## NiCo5Pd2 in P3m1, +3% biaxial strain in the (0001) plane, other dimensions held
MACE-MPA-0 (machine-learned potential) results
E(ε) − E(0): 28.50 meV/atom
mean in-plane stress (negative in compression): 11.41 GPa

## monoclinic ordered Ta0.75Nb0.25As0.75P0.25 in C2, +2.4% biaxial strain in the (001) plane
SCAN results
E(ε) − E(0): 24.01 meV/atom
mean in-plane stress (negative in compression): 9.210 GPa

## monoclinic ordered CoGe0.4Si0.6 in C2/m, +1.5% biaxial strain in the (001) plane
MACE-MPA-0 (machine-learned potential) results
E(ε) − E(0): 2.819 meV/atom
mean in-plane stress (negative in compression): 2.542 GPa

## zinc blende SiC, -1% biaxial strain in the (111) plane
Tersoff (force field) results
E(ε) − E(0): 3.909 meV/atom
mean in-plane stress (negative in compression): -6.159 GPa